Task: estimate the PBE0-D3(BJ) result for the gas-phase reaction BH2(NHtBu) → BH + tBuNH2 (remark: not checked against measurements).
Answer: reaction enthalpy at 298 K 519.8 kJ mol⁻¹ and entropy of reaction at 298 K and 1 bar 149 J/(mol K)

Task: estimate the ωB97M-V//ωB97X-D3(BJ) result for the gas-phase reaction SiCl3(CH2CH2CH3) + Si(NH2)(OSiH3)3 → SiCl2(NH2)(CH2CH2CH3) + SiCl(OSiH3)3 (second reactant: a molecular model of an amino group on oxide; surface modeled: silicon oxynitride) (remark: not checked against measurements).
Answer: enthalpy of reaction at 298 K -2.9 kJ mol⁻¹, reaction Gibbs free energy (T = 100 °C, p = 1 bar) -8.3 kJ mol⁻¹, reaction Gibbs free energy (T = 200 °C, p = 1 bar) -9.3 kJ mol⁻¹, reaction Gibbs free energy (T = 300 °C, p = 1 bar) -10.2 kJ mol⁻¹ and reaction Gibbs free energy (T = 400 °C, p = 1 bar) -11.0 kJ mol⁻¹

Task: estimate the r2SCAN-D4//PBE0-D3(BJ) result for the gas-phase reaction Ta(NtBu)(OiPr)3 → Ta(NtBu)H(OiPr)2 + Me2CO (remark: not checked against measurements).
Answer: reaction enthalpy at 298 K 200.4 kJ mol⁻¹

Q: What does r2SCAN-D4//ωB97X-D3(BJ) give for the gas-phase reaction ScCl3 + H2O2 → Sc(OOH)Cl2 + HCl (remark: the same calculation in ωB97M-V missed its lab check on transition metals' reaction enthalpies)?
A: The enthalpy of reaction at 298 K is -21.4 kJ mol⁻¹.

Q: What does ωB97M(2)//PBE0-D3(BJ) give for the gas-phase reaction RhBr3 + H2 → RhHBr2 + HBr (remark: not checked against measurements; a ground state's spin is unsure)?
A: The reaction enthalpy at 298 K is 23.3 kJ mol⁻¹.

Q: What does r2SCAN-D4//ωB97X-D3(BJ) give for the gas-phase reaction Si(OCH3)3(CH2CH2CH3) + cyclo[NHSiH2NHSiH2] → Si(OCH3)2(CH2CH2CH3)(cyclo[NSiH2NHSiH2]) + CH3OH (second reactant: a molecular model of a silazane ring of two Si; surface modeled: silicon nitride) (remark: not checked against measurements; a structure keeps a stray imaginary mode)?
A: The enthalpy of reaction at 298 K is 16.4 kJ mol⁻¹.

Task: estimate the PBE0-D3(BJ) result for the gas-phase reaction GaH2(NiPr2) → GaH + HNiPr2 (remark: not checked against measurements).
Answer: reaction enthalpy at 298 K 108.1 kJ mol⁻¹ and entropy of reaction at 298 K and 1 bar 155 J/(mol K)

Task: estimate the CCSD(T)//PBE0-D3(BJ) result for the gas-phase reaction Zr(nBu)(NMe2)3 → ZrH(NMe2)3 + C4H8 (C4H8: 1-butene) (remark: not checked against measurements).
Answer: reaction enthalpy at 298 K 108.4 kJ mol⁻¹